First-principles data

Calculations on a Si vacancy near the relaxed Si₀.₂₅Ge₀.₇₅(001)/SiO₂ interface (1.0 Å into the Si0.25Ge0.75 from interface 1, at a site bonded to 1 Ge + 1 O + 2 Si) with HISS (remark: one site in one model; one charge is only metastable; includes a wider rearrangement of the stack; its rebonding leaves an atom further out short of a bond; the same calculation in HSE06 missed its lab check) yield a (+2/+1) charge transition level above the VBM of Si₀.₂₅Ge₀.₇₅ of -0.64 eV.